First-principles data

r2SCAN gives orthorhombic Y$_3$Ir$_2$Ga$_7$ in Cmmm, #65 an ε$_2$^inter(0.5 eV) of 45, an ε$_2$^inter(0.75 eV) of 35, an ε$_2$^inter(1 eV) of 30, an ε$_2$^inter(1.25 eV) of 29, an ε$_2$^inter(1.5 eV) of 24 and an ε$_2$^inter(2 eV) of 21.
r2SCAN predicts that tetragonal Sc$_2$MnIn in P4/mmm, #123 has an ε$_2$^inter(3 eV) of 13 and an ε$_2$^inter(5 eV) of 7.8.